DFT results

the gas-phase ligand exchange MoO2(acac)2 + Al(CH3)3 → MoO2(acac)(CH3) + Al(acac)(CH3)2, acac: acetylacetonate by transition-state theory with Eckart tunneling on ωB97M-V//ωB97X-D3(BJ) (remark: not checked against measurements; overstated, as the saddle lies below the reactants) => log10 of the rate constant in cm³ molecule⁻¹ s⁻¹ (100 °C, high-pressure limit) -14.8, log10 of the rate constant in cm³ molecule⁻¹ s⁻¹ (200 °C, high-pressure limit) -15.1, log10 of the rate constant in cm³ molecule⁻¹ s⁻¹ (300 °C, high-pressure limit) -15.2, log10 of the rate constant in cm³ molecule⁻¹ s⁻¹ (400 °C, high-pressure limit) -15.3
single interstitial W atom in a-GeSe, charge +4, Fermi level at mid-gap, mean over cells' lowest sites by HSE06 on r2SCAN geometries (remark: not checked against measurements; a learned potential made the glass) => solution energy (against a free W atom) -4.98 eV